Calculated properties

Q: What does LAK on r²SCAN geometries give for an O atom (bonded to 3 In and 1 Zn; 3.36 Å from the defect) at an O vacancy (charge +2; the missing O was bonded to 2 In and 1 Ga; nearest metals Ga at 2.1 Å, In at 2.2 Å, In at 2.3 Å, In at 3.1 Å and Zn at 3.4 Å) in amorphous mixed oxide of indium, gallium and zinc in the atomic proportions 3:1:1 (remark: such values missed their lab check; a learned potential made the glass; the sign means little, as η is near 1)?
A: The C_Q(¹⁷O) is -2.98 MHz.

Q: What does PW6B95-D3(BJ)//ωB97X-D3(BJ) give for the gas-phase protolysis Ta(CH3O)Br4 + CH3OH → Ta(CH3O)2Br3 + HBr (remark: the same calculation in ωB97M-V missed its lab check on activation energies)?
A: The 298 K activation enthalpy for the singlet channel measured from the separated-reactant asymptote is -8.5 kJ/mol.

Q: What does r²SCAN+rVV10 give for a restructured form of adsorbate-free C54-TiSi₂(001) after adsorbing 7.7 Cl per nm² (A = 1.57 nm² per surface cell) (remark: a rebuilt layer, which a real surface needn't reach; from a provisional projection)?
A: The ⟨ICOHP⟩ of intact Ti–Si back bonds before modification (lifted surface Ti bearing 4 added Cl) is -2.03 eV and the mean ICOHP after surface treatment for the intact titanium–silicon back bonds of a lifted surface Ti attached to 4 added Cl is -2.27 eV.

Q: What does r²SCAN+rVV10//rev-vdW-DF2 give for the reaction Ni(CH2CHCH2)(Cp)* → Ni(cyclo[CCHCHCHCH])(CH2CHCH2)* + H* on Ni-terminated δ-Ni2Si(100) (axes b < a < c) precovered with 5.7 CH3 per nm² (lateral cell area: 1.05 nm²) (remark: the same calculation in rev-vdW-DF2 missed its lab check on clean surfaces' barriers; the layer rearranges into a higher form than its reference, and a lower one may exist; the barrier may be too low, as DFT didn't follow the whole path)?
A: The reaction barrier measured from the adsorbed reactant is 0.58 eV.

Q: What does rev-vdW-DF2 give for SiH2Cl2 adsorbed on Co/Si-terminated CoSi(100) precovered with 13.7 Si per nm² (1.17 nm² cell) (remark: this method missed its lab check on clean surfaces; an adsorbed state may be short-lived; it may split as it lands; it binds differently on the clean surface)?
A: The shift in adsorption energy vs. the clean surface (positive if weaker) is 1.25 eV.

Task: estimate the GGA-PBEsol result for an adsorbed Ti monomer on ML 1T-PtSe₂ (incl. any reaction with the surface) (remark: the same calculation in r2SCAN+rVV10 missed its lab check; an atom lies within the surface; it reacts with the surface, and a lower structure may well be missing).
Answer: −E_ads, relative to the free atom (positive for stable adsorption) 6.21 eV

Task: estimate the r²SCAN result for an O atom (bonded to 2 In and 2 Ga; 3.83 Å from the defect) at an O vacancy (charge +2; the missing O was bonded to 1 In and 2 Ga; nearest metals In at 2.2 Å, Ga at 2.4 Å, Ga at 3.2 Å, In at 3.7 Å and Ga at 3.8 Å) in amorphous mixed oxide of indium, gallium and zinc in the atomic proportions 3:2:1 (remark: not checked against measurements; a learned potential made the glass; without the cell's charged background, about 0.2 eV higher per unit of positive charge; with the core hole its sign may differ).
Answer: initial-state O 1s core-level binding energy shift relative to the O average in the defect-free film 0.43 eV and ΔEB(O 1s, initial state) with respect to the same site in the defect-free cell 0.04 eV

Q: What does RPBE give for a regular Si–O bond near the SiO₂/Al₀.₂₅Ga₀.₇₅N interface on the polar faces (1.6 Å into the amorphous SiO2 from interface 1, the metal face, (0001), of Al0.25Ga0.75N against SiO2, total charge 0, reaction: Si-O + HF → Si-F + H-O) (remark: one path at one site in one model; may include a change elsewhere in the stack; not checked against measurements)?
A: The EIS relative to neutral site + HF(g) is 0.05 eV, the TS energy referenced to the separated reactants, neutral site and gas-phase HF is 1.75 eV and the energy of the final state with respect to the neutral site plus free HF is -0.96 eV.

Task: estimate the r²SCAN+rVV10 result for an unsupported 6-cation-layer (001) slab cleaved from ferroelectric o-Hf₀.₅Zr₀.₅O₂ (Pca21) (polar axis c, Hf and Zr in alternating planes, 1×2 cell, with 2 OH⁻ on the positive face and 2 H⁺ on the negative face, doped with 2 Ga for Hf and 1 O vacancy per 53 Å² cell, dopants in the outermost cation layer at the negative face) (remark: not checked against measurements; includes a lasting rearrangement of the host; sensitive to the arrangement of H).
Answer: Δ[E_vac(+P face) − E_vac(−P face)] on doping 0.02 eV

Task: estimate the TASK on r²SCAN geometries result for rutile GeO₂ (P42/mnm) with a 6.25% Hf fraction on the Ge sublattice (2.2×10²¹ cm⁻³) (neutral dopants on a regular lattice, r2SCAN cell of the dopant-free crystal, SOC off) (remark: the same calculation in HSE06 missed its lab check).
Answer: calculated change in the gap between the host-like VBM and CBM on doping 0.320 eV

Task: estimate the HSE06 on r²SCAN+rVV10 geometries result for a bilayer of WSiGeN4 (N-Si-N-W-N-Ge-N from the bottom) in AbBcBbA CbBaBbC stacking (bottom-up stacking notation, uppercase anions) (remark: not checked against measurements).
Answer: calculated E_gap 1.72 eV

Task: estimate the RPBE//rev-vdW-DF2 result for the elementary step BH₃* → BH₂* + H* on F-covered Mo(321) with 10.8 preadsorbed F atoms per nm² (lateral cell area: 1.11 nm²) (remark: not checked against measurements; the layer rearranges into a higher form than its reference, and a lower one may exist).
Answer: reaction energy with each species adsorbed separately -0.08 eV

Task: estimate the ωB97M-V/C-PCM//B3LYP-D4 result for F⁻-induced Ti–N scission under aqueous conditions in the TiF₃-NH₂ cluster model of an oxidized titanium nitride surface (3 additional explicit water molecules, 1 M etchant, pathway in which the metal first binds the incoming group) (remark: this method missed its lab check; the metal has fewer neighbors than in many solids, so may react far more easily than its film; the metal may hold too few waters; ωB97M-V's barriers on metals are below measured ones).
Answer: Gibbs free energy of activation ΔG‡ at 25 °C for the greatest climb from the reactants or any previously reached minimum 43.0 kJ/mol and log₁₀(k_TST/s⁻¹) per bond (25 °C, [etchant] = 1 M) 5.3

Q: What does rev-vdW-DF2 give for the band of the Si-O stretch of OH bonded to Si (mixed with the bend of OH bonded to Si; motion of the slab's own bonds; the higher in wavenumber of 2 such; one mode per cell) at the reacting site before the step O-SiMe3* + ZrCp(NMe2)3 → O-Zr(C5H5)(NMe2)2* + SiMe3(NMe2) (earlier: SiMe3(NMe2) binds at O-H and loses NMe2 as HNMe2) on low-cristobalite SiO₂(101) (single-silanol coverage: 4.9 nm⁻²) (A_cell = 1.6 nm²) (remark: not checked against measurements)?
A: The integrated IR absorption intensity per cell, polarised along the surface normal is 0.5 km/mol.

Task: estimate the binary-encounter-Bethe (BEB) theory on G0W0 levels//ωB97X-D3(BJ) result for gaseous CH3I (name: iodomethane) (remark: not checked against measurements).
Answer: k_ion (Maxwellian electrons, kBT = 2 eV) 4.4e-16 m³/s, k_ion (Maxwellian electrons, kBT = 3 eV) 3.1e-15 m³/s, k_ion (Maxwellian electrons, kBT = 5 eV) 1.7e-14 m³/s and k_ion (Maxwellian electrons, kBT = 10 eV) 7.5e-14 m³/s

Task: estimate the r²SCAN+rVV10 result for the reaction Ge-Ge + H2O → Ge-OH + H-Ge of one molecule with one Ge-Ge bond in GeSe glass (typical 2.5 Å Ge–Ge bond, attacked Ge bonded to 2 Se and 2 Ge, leaving Ge to 2 Se and 2 Ge at angles 92°, 99°, 144° to the bond, molecule adjacent but unreacted) (remark: a learned potential made the glass).
Answer: d(Ge_attacked–Ge_leaving) 2.50 angstrom, Ge–O_mol distance at the attacked Ge 4.61 angstrom, distance between the O of the molecule and the transferred H 0.98 angstrom and leaving Ge–transferred H separation 4.14 angstrom

Task: estimate the binary-encounter-Bethe (BEB) theory on G0W0 levels//ωB97X-D3(BJ) result for gaseous SeH(iPr) (name: hydrido(isopropyl)selenium) (remark: this method missed its lab check).
Answer: maximum total electron ionization cross section σ_max 13.8 Å²

Task: estimate the r²SCAN+rVV10 result for the etch step (*C)2(*CH)CH + HF(g) → (*C)2(*CH)CF + H2(g) (HF replacing H) on mono-H-terminated diamond(100)-(2×1) with one H per dimer atom (1.01 nm² slab model).
Answer: ZPE(TS) − ZPE(adsorbed reactant) -0.23 eV, transition-state ZPVE relative to that of the separated reactants -0.21 eV, zero-point vibrational energy (ZPVE) correction to the pre-reaction adsorption energy 0.02 eV and zero-point energy correction to the reaction energy from separated reactants to separated products -0.22 eV

Task: estimate the r²SCAN molecular dynamics result for one impact of a neutral 25 eV Ar atom on non-crystalline Al₂O₃ with F, in reconstructed form (perpendicular impact, aimed 0.41 Å laterally from an Al atom lying 1.6 Å beneath the top and 1.94 Å from an O atom 0.8 Å beneath the top, 0 K slab) (remark: one trajectory, not a mean; a learned potential made the glass).
Answer: maximum F recoil energy in the slab 1.99 eV

Task: estimate the rev-vdW-DF2 with HSE06 band edges result for interstitial Co in HfZrO4 (Cmmm) (with the pure elements as reservoirs) (remark: a lower state may be missing; not checked against measurements).
Answer: defect formation enthalpy with the Fermi energy at midgap 2.01 eV and q minimizing the formation energy E_f(q) at EF = Eg/2 above the VBM 1 e

Q: What does RPBE give for C diffusion along the coincidence interface of Ir(111) with TiN(001) (16:11 heterointerface supercell, azimuthal angle 4.3°, misfit strain of 3.6% and 0.3% accommodated in TiN) (remark: the same calculation in r2SCAN missed its lab check; an idealized interface)?
A: The Q ∥ [-101] (incl. any defect formation) is 2.07 eV, the Q ∥ [1-21] (incl. any defect formation) is 2.07 eV, the minimum activation energy over directions, referenced to bulk diffusion is 0.58 eV and the Qgb,min − Q_bulk + E_seg is -1.62 eV.

Task: estimate the r²SCAN result for an O atom (bonded to 3 In; 2.91 Å from the defect) at an O vacancy with one H 3.1 Å away (charge -1; as H on metal; the missing O was bonded to 3 In; the metals nearest to the vacant site are In at 1.5 Å, In at 2.1 Å, In at 2.4 Å, Zn at 2.4 Å and In at 3.6 Å) in amorphous In-Zn oxide (In:Zn = 2:1) (remark: such values missed their lab check; a learned potential made the glass; it may ionize in a larger cell; metals trap two of the electrons, and in HSE06 such forms are almost never as stable as charge +1; includes a lasting rearrangement of the glass).
Answer: C_Q(¹⁷O) 5.41 MHz and quadrupole asymmetry parameter η 0.54

Task: estimate the DD-PBE0 on HSE06 geometries result for Cl on the C site next to Ga on the Si site in 4H-CSi (#186) (4H polytype, charge +1, spin 1/2, on the hexagonal site of C and the hexagonal site of Si, about Cs symmetry, nucleus: Ga with 3 C at 1.93 Å and 1 Cl at 2.36 Å, part of the defect, 3.9 Å from the atom with the most spin) (remark: rough, as it's sensitive to the k-mesh; the isotropic part lacks core polarization).
Answer: A_iso(⁶⁹Ga) 5.70 MHz and b(⁶⁹Ga) (axial hf term, A∥ = a + 2b) 0.13 MHz

Task: estimate the r²SCAN+rVV10 result for Sr-doped polar orthorhombic Hf₀.₅Zr₀.₅O₂ (Pca2₁) with Sr on 3.12% of cation sites and charge-compensating vacancies on 1.56% of O sites ((111)-oriented film at +2% epitaxial strain, biaxial, one Zr₁₆Hf₁₅SrO₆₃ special quasirandom structure, uniform switching through the Pbcm phase, oxygen ions passing through the cation planes) (remark: not checked against measurements).
Answer: switching barrier Eb 155.2 meV per formula unit, ΔE(reversed − initial), same dopant site occupancy 0.3 meV per formula unit, spontaneous polarization Ps (half the switched charge along c) 68.9 μC/cm2 and spontaneous polarization along the film normal 39.2 μC/cm2

Task: estimate the HSE result for Au on Si's site next to S on Si's site in diamond cubic Si (Fd-3m) (charge 0, spin 1/2, about Cs symmetry, nucleus: Si with 4 Si at 2.32 to 2.36 Å, 3.83 Å from the atom with the most spin, mean of 2 alike) (remark: the isotropic part lacks core polarization).
Answer: A_iso(²⁹Si) -19.6 MHz and anisotropic HF interaction constant b for ²⁹Si (defined by A∥ = a + 2b) -2.45 MHz

Task: estimate the HSE result for an N vacancy with added 2 H near the interface of Si3N4 on Si(001) (0.3 Å into the amorphous Si3N4 from interface 1) (remark: one site in one model).
Answer: total spin magnetisation in charge state +1 0.00 μB

Q: What does RPBE on rescaled r²SCAN geometries give for a single N atom inserted into amorphous Al₆₀Ti₄₀ (one model cell, minimum-energy site, neighbouring Ti atoms at 1.94, 1.98, 2.11, 2.12 and 2.14 Å, no ZPE) (remark: not checked against measurements; a learned potential made the glass)?
A: The solution energy per atom at the most stable site relative to N₂ gas is -2.31 eV.

Q: What does optB88-vdW//rev-vdW-DF2 give for the reaction Si3H8* → SiH3SiH2* + SiH3* on Ni/Si-terminated NiSi(111) precovered with 1.9 (EtCp) per nm² (1.54 nm² cell) (remark: the same calculation in rev-vdW-DF2 missed its lab check on clean surfaces' barriers; the barrier may be too high, as the path starts above the reactants' lowest state; the saddle has no imaginary mode on a rigid slab; an earlier saddle may be higher; the clean surface's value is doubtful; the clean surface's cell may differ in width)?
A: The ΔΔE_TS (covered − clean, each vs. gas phase) is -0.08 eV.

Q: What does ωB97M-V/SMD//B3LYP-D4 give for the scission of the Si-N bond of SiF₃-N(SiH₃)₂ (a Si3N4 model cluster) by OH⁻ in aqueous solution (explicit solvation by 6 further H2O, 1 mol dm⁻³ etchant, by an associative mechanism) (remark: this method missed its lab check; the change with temperature is unreliable; ωB97M-V's Si-N barriers are far below those from measured etch rates)?
A: The Gibbs free energy of activation ΔG‡ at 80 °C for the greatest climb from the reactants or any previously reached minimum is 83.0 kJ/mol and the log₁₀(k_TST/s⁻¹) per bond (80 °C, [etchant] = 1 M) is 0.6.

Q: What does r²SCAN+rVV10 give for a ferroelectric Pca2_1 Hf₀.₅Zr₀.₅O₂(001) film sandwiched between Mo(110) electrodes under short-circuit conditions (8 cation planes thick, ordered alloy, bcc Mo strained to fit the film, abrupt single-domain model, polarization counted from cubic fluorite, with Ti in place of all the outermost cations at its top interface, polarized toward the top interface) (remark: not checked against measurements)?
A: The internal electric field along the film normal (positive along the polarization) is 2.9 MV/cm.

Task: estimate the HSE06 on r²SCAN geometries result for an O atom (bonded to 2 In and 2 Zn; 3.70 Å from the defect) at an O vacancy holding one H (charge -1; as H on metal; the missing O was bonded to 1 In and 3 Zn; nearest metals Zn at 1.9 Å, Zn at 2.1 Å, Zn at 2.1 Å, In at 2.2 Å and Zn at 3.1 Å) in In-Zn-O in the amorphous phase (In:Zn at. ratio 1:3) (remark: such values missed their lab check; a learned potential made the glass; it may ionize in a larger cell; metals trap two of the electrons, and in HSE06 such forms are almost never as stable as charge +1).
Answer: C_Q(¹⁷O) 3.00 MHz

Task: estimate the r²SCAN result for an O atom (neighbours Ga at 1.87 Å (which has 4 O), Ga at 1.91 Å (4 O), Ga at 1.92 Å (3 O); 3.22 Å from the defect) at an O vacancy (charge 0; the missing O was bonded to 3 Ga; nearest metals Ga at 1.4 Å, Ga at 1.7 Å, Ga at 2.5 Å, Ga at 3.3 Å and Ga at 3.4 Å) in amorphous Ga2O3 (remark: not checked against measurements; a learned potential made the glass; with the core hole its sign may differ).
Answer: initial-state O 1s core-level binding energy shift relative to the O average in the defect-free film 0.30 eV and ΔEB(O 1s, initial state) with respect to the same site in the defect-free cell -0.38 eV